Computed values

Within r²SCAN, Rb2TcOF4 (Cmcm) is found to have a magnetic moment of 0.38 μB/atom. Sr2TiReO6 (P4/mcc) was studied in r²SCAN+U, where its magnetic moment equals 0.00 μB/atom. Sc2Zr11Al3 (I4/mmm) was studied in r²SCAN, where its magnetic moment equals 0.00 μB/atom. Within r²SCAN+rVV10, Si2O3(OH)2 (C2) is found to have a magnetic moment of 0.00 μB/atom.